DFT results

## solid Cr(py)(CO)3, molecular crystal, space group P21/c, 4 formula units per primitive cell
rev-vdW-DF2 results
remark: this method missed its lab check on differences between like compounds; melting and decomposition are ignored; this method overstates metal-organics' vapor pressures, on average over tenfold; this functional's sublimation energies depend on the pseudopotentials
decimal logarithm of the saturated vapour pressure in Pa at 25 °C: -0.6
decimal logarithm of the saturated vapour pressure in Pa at 75 °C: 1.8
decimal logarithm of the saturated vapour pressure in Pa at 125 °C: 3.5
temperature for a sublimation pressure of 1 Torr: 357 K

## wurtzite AlN with Y on 16.7% of the cation sites, with the dopants confined to every second basal plane, stress-free, Al40Y8N48 cell, uniform polarization reversal through the layered hexagonal structure
r2SCAN results
remark: not checked against measurements
polarization switching barrier: 272.0 meV per formula unit
energy difference between the reversed and initial states at fixed dopant positions: -0.1 meV per formula unit

## amorphous phase of InGaZnO4 (3 K/ps quench), O atom (neighbours Ga at 1.93 Å (which has 5 O), Ga at 1.99 Å (5 O), In at 2.26 Å (6 O), In at 2.27 Å (6 O); 1.67 Å from the defect) at an O vacancy (charge +2; the missing O was bonded to 3 Ga; nearest metals Ga at 1.6 Å, Ga at 2.1 Å, Ga at 2.7 Å, Ga at 2.7 Å and In at 3.2 Å), broadened by 1 eV, energy scale aligned to the experimental peak of ZnO
LAK with a full core hole on r2SCAN geometries results
remark: not checked against measurements; a learned potential made the glass; includes a lasting rearrangement of the glass
O K-edge XANES peak height (absolute cross section, peak 1 of 2): 1.25 Mb
O K-edge XANES peak height (absolute cross section, 2nd of 2 peaks): 0.84 Mb

## C–F bond scission in CF* to give C* and F* on Ru(0001) at a precoverage of 3.9 O/nm², supercell area of 1.02 nm²
harmonic transition-state theory on rev-vdW-DF2 results
remark: this method missed its lab check on clean surfaces' barriers
decadic logarithm of the forward rate coefficient in s⁻¹ at 200 °C: 1.0
decadic logarithm of the forward rate coefficient in s⁻¹ at 300 °C: 3.1
decadic logarithm of the forward rate coefficient in s⁻¹ at 400 °C: 4.6
log10 of the reverse rate constant in s⁻¹ at 300 °C, per site at unit coverages: 1.8

## amorphous In-Zn mixed oxide with a molar In-to-Zn ratio of 1:3, Zn atom (bonded to 3 O and 1 H; to 4 O without the defect; 1.94 Å from the defect) at an O vacancy holding two H (charge +2; as one H on metal and a hydroxyl; the missing O was bonded to 1 In and 3 Zn; nearest metals In at 1.9 Å, Zn at 2.2 Å, Zn at 2.2 Å, Zn at 2.3 Å and In at 3.3 Å)
r2SCAN results
remark: not checked against measurements; a learned potential made the glass; without the cell's charged background, about 0.2 eV higher per unit of positive charge; with the core hole its sign may differ
initial-state Zn 1s core-level binding energy shift relative to the Zn average in the defect-free film: 0.64 eV
ΔE_B(Zn 1s, initial state) with respect to the same site in the defect-free cell: 0.80 eV

## amorphous In-Ga-Zn-O (In:Ga:Zn = 2:1:2), O atom (bonded to 2 Ga and 2 Zn at 1.91 to 2.25 Å), non-defective cell, melt-quench realization 6
LAK on r2SCAN geometries results
remark: such values missed their lab check; a learned potential made the glass; the sign means little, as η is near 1
NQCC C_Q for ¹⁷O: 2.98 MHz

## β-Ga2O3:P (C2/m) with [P] = 1.6×10²¹ cm⁻³ (4.17% of the Ga sites), dopants: neutral and periodic, site neighbors: 4 O, lattice: undoped r2SCAN, site symmetry: m, SOC: off
HSE06 on r2SCAN geometries results
remark: not checked against measurements; another form is close in energy, and other methods may prefer it
computed mean energy of the in-gap dopant band (VBM = 0): 2.78 eV
computed bottom of the impurity band in the band gap, measured from the valence band maximum: 2.52 eV
computed top of the impurity band in the band gap, measured from the valence band maximum: 2.84 eV
electron occupancy of the impurity band in the bandgap: 100 %
degree of localisation on P of the impurity band in the gap: 35 %
weight on the first coordination shell of P of the impurity band (IB) within the bandgap: 44 %

## SiO2 on (001) silicon, O atom (bonded to 2 Si at 1.63 to 1.65 Å with an angle of 135°; 3.3 Å from the defect's centre; 0.2 Å into the amorphous SiO2 from the interface) at a Si dangling bond (backed by three Si, a centre of the Pb family) (charge 0; spin moment 1 μB; 1.0 Å into the Si from the interface) in a stack
r2SCAN ΔSCF on HSE06 geometries results
remark: atoms' shifts narrowly missed their lab check; one small model of the interface; the mean of any spin-split line
O 1s chemical shift relative to the same atom in the absence of the defect: -0.10 eV

## bare monoclinic HfO2(-111), N atom (in C4H10N; bonded to 2 C, and to Hf of the surface) of the adsorbed product of the step SiH2(NEt2)2 → SiH2(NEt2)* + NEt2*, coverage 0.76 per nm²
r2SCAN+rVV10 results
remark: the product may have lower forms
bond distance R(N–C): 1.46 Å
adsorbate–surface N–Hf bond length: 2.07 Å
height z (z = 0 at the top heavy atom of the adsorbate-free surface): 1.3 Å

## ring scission of cyclo[CCCHCHCHCH]* giving the open chain CCHCHCHCHC* on Si-terminated Mo5Si3(110)
optB88-vdW//rev-vdW-DF2 results
remark: the same calculation in rev-vdW-DF2 missed its lab check
activation energy from the adsorbed reactant: 1.61 eV

## AlAs (F-43m, cubic), Cu_i at the Al core of the full 60° dislocation, Burgers vector 1/2⟨110⟩, line along ⟨110⟩, glide plane (111), core structure: glide set, with a 5/7 ring and a single period, one defect per 16.1 Å of line
HSE06 on r2SCAN geometries results
remark: the same calculation in r2SCAN missed its lab check in Si; includes the potential of a charged line, which depends on the cell
binding energy to the dislocation (positive = attractive) at a Fermi level 0.43 eV above the VBM: 0.17 eV
binding energy to the dislocation (positive = attractive) at a Fermi level 1.48 eV above the VBM: 1.24 eV

## slab of Pca2_1 Hf0.5Zr0.5O2(111) in contact on both sides with the (111) surface of short-circuited platinum electrodes, 6 cation planes thick, ordered alloy, fcc Pt strained to fit the film, abrupt single-domain model, polarization counted from cubic fluorite, with La in place of all the outermost cations and 1/2 O removed for each outermost cation at its top interface, polarized toward the top interface
r2SCAN+rVV10 results
remark: the same calculation in HSE06 missed its lab check; an electrode reconstructed
conduction-band offset from the electrode Fermi level (P away from the interface): 2.43 eV
conduction-band offset from the electrode Fermi level (P toward the interface): 2.97 eV
hole barrier Φ_h at the interface with negative bound polarization charge: 2.12 eV
hole SBH at the interface on the head side of the polarization vector: 1.58 eV

## α-cristobalite SiO2(101) with 4.9 single silanols per nm², etch step (*NH)SiF(CH3)2 + HCl(g) → *NH2 + SiClF(CH3)2(g) (HCl breaking the last Si-N back bond), 1.63 nm² cell
rev-vdW-DF2//r2SCAN+rVV10 results
remark: r2SCAN+rVV10 missed its lab check on barriers; a higher saddle may lie on the way; the saddle covers only a later part of the step; the saddle covers only part of the step
backward barrier from the surface-bound products: 0.66 eV

## Hf(cyclo[CCHCHCHCH])(NH)Cl adsorbed on Hf/N-terminated HfN(100)
RPBE//rev-vdW-DF2 results
remark: the same calculation in rev-vdW-DF2 missed its lab check
E_form (ref. Hf(s), CH4(g), HCl(g), NH3(g), H2(g)): 2.45 eV

## monoclinic O2Zr (P21/c, monoclinic), substitutional osmium on the zirconium site, charge 0, spin 1, about C1 symmetry, nucleus: Zr with 7 O at 2.06 to 2.33 Å, 3.36 Å from the atom with the most spin
HSE06 results
remark: hardly checked against measurements for such a metal; the isotropic part lacks core polarization
⁹¹Zr anisotropic hyperfine coupling constant b (A∥ = a + 2b): -0.71 MHz

## Pd2Si (P-62m, hexagonal), substitutional zinc on the palladium site, energetically preferred site among the inequivalent ones
RPBE on r2SCAN geometries results
remark: not checked against measurements
solution energy of Zn relative to bulk Zn and bulk Pd: 0.73 eV

## initially bare Mo(110), then modified (added N: 10.7 per nm²), recoil ejection of N from the surface, kick along the outward normal to the N atom, which has 3 N-Mo bonds to the surface and lies 0.33 Å below the highest atom, 0.84 nm² cell at 0 K
RPBE on r2SCAN geometries results
remark: the same calculation in r2SCAN missed its lab check on differences between elements' cohesive energies
unrelaxed removal energy of neutral N (all atoms fixed): 6.80 eV

## amorphous In-Ga oxide (In:Ga = 2:1), O atom (bonded to 2 In and 2 Ga; 3.75 Å from the defect) at an O vacancy holding two H (charge +2; as one H on metal and a hydroxyl; the missing O was bonded to 1 In and 2 Ga; nearest metals Ga at 1.8 Å, Ga at 2.0 Å, In at 2.6 Å, In at 3.3 Å and In at 3.3 Å)
r2SCAN results
remark: such values missed their lab check; a learned potential made the glass; includes a lasting rearrangement of the glass
NQCC C_Q for ¹⁷O: -2.95 MHz
asymmetry η_Q of the quadrupole coupling tensor: 0.61

## Cu (Fm-3m), cleavage through a sheet of interstitial B in the (100) plane, 3.92 B per nm² or 1 per 4 primitive cells of the plane, neutral cell, cut between atomic planes 1.79 Å apart
r2SCAN results
remark: not checked against measurements
rigid ΔW_sep per B atom (doped minus pure crystal): -0.65 eV
theoretical cohesive strength for rigid-block separation: 22.3 GPa
relative change in maximum cleavage stress compared with the pristine crystal: -5.3 %

## Pca2_1 Hf0.5Zr0.5O2(001) ferroelectric capacitor with Si-terminated CoSi2(001) electrodes under short-circuit boundary conditions, 8 cation planes thick, ordered alloy, fluorite-type CoSi2 strained to fit the film, abrupt single-domain model, polarization counted from cubic fluorite, with 1/2 F added for each outermost cation at its top interface, polarized away from the top interface
HSE06 band edges on the r2SCAN+rVV10 line-up results
remark: this method missed its lab check; the electrode is strained by up to 5.1%; an electrode reconstructed
conduction-band offset from the electrode Fermi level (P away from the interface): 1.98 eV
conduction-band offset from the electrode Fermi level (P toward the interface): 1.99 eV
hole barrier Φ_h at the interface with negative bound polarization charge: 3.77 eV
hole SBH at the interface on the head side of the polarization vector: 3.75 eV

## Ir(111)-(2×2) with 0.25 ML of O in fcc sites, surface Ir atom (bonded to O and 9 Ir, and to Co of the adsorbate; 1.1 Å below the adsorbate-free surface's top heavy atom) beside intact adsorbed Co(CO)3(NO), 0.98 nm⁻² coverage
RPBE ΔSCF on r2SCAN+rVV10 geometries results
remark: its lab check passed, but had no case like this; partly dissociated, with a bond stretched by over 18%; at best metastable, as a reacted form is lower
Ir 4f7/2 core-level binding energy relative to E_F (calibrated against one experimental peak): 60.76 eV
Ir 4f7/2 BE shift from the substrate signal: -0.05 eV

## Ge(110), with one H on each top Ge atom, etch step (*Ge)(*GeH)2Ge• + SF4(g) → (*Ge)(*GeH)2GeF + SF3(g) (the dangling bond taking F from SF4), 1.36 nm² cell
HSE06-D3(BJ)//r2SCAN+rVV10 results
remark: not checked against measurements; its electronic state is in doubt
ΔE_rxn from isolated reactants to adsorbed products (before desorption): -1.01 eV

## bare IrO2(110), etch step *OH + *OH → *O + H2O(g) (H2O forming from OH and a neighbouring OH; once the site has reacted with 2 HBr), 1.20 nm² cell
RPBE//r2SCAN+rVV10 results
remark: not checked against measurements; a better way to the gas may need less; a structure isn't fully relaxed; its electronic state is in doubt; the initial surface may have a lower form
effective barrier including desorption, defined as the largest rise from any state to a later state: 2.54 eV

## acid dissociation [Hg(C5H7O2)(H2O)3]⁺(aq) ⇌ [Hg(C5H7O2)(OH)(H2O)](aq) + H2O + H⁺(aq), ligand, in any protonation state: acetylacetonate
PBE0-D3(BJ)/SMD//B3LYP-D4 with 12 explicit outer waters results
remark: the same calculation in ωB97M-V/SMD missed its lab check; the method's mean absolute error on like measurements is 2.2 log units
−log K_a at 25 °C: 2.9